DFT results

4H-SiC, Al substituting for C, polytype 4H, site C_h, q = -1, N_def = 1E20 cm^-3, carrier scattering excluded by PBEsol (partly with r2SCAN force constants) + T-matrix and Boltzmann transport (remark: the same calculation in r2SCAN missed its lab check on dopants that give free carriers; the defect's scattering is probably a little low; from a small supercell, whose images affect the defect strongly) => average phonon-defect relaxation rate 1/τ at 2 THz, force-constant change only 0.40 ns⁻¹, average phonon-defect relaxation rate 1/τ at 3 THz, force-constant change only 2.2 ns⁻¹, average phonon-defect relaxation rate 1/τ at 4 THz, force-constant change only 8.6 ns⁻¹, average phonon-defect relaxation rate 1/τ at 6 THz, force-constant change only 230 ns⁻¹, average phonon-defect relaxation rate 1/τ at 8 THz, force-constant change only 190 ns⁻¹, average phonon-defect relaxation rate 1/τ at 12 THz, force-constant change only 130 ns⁻¹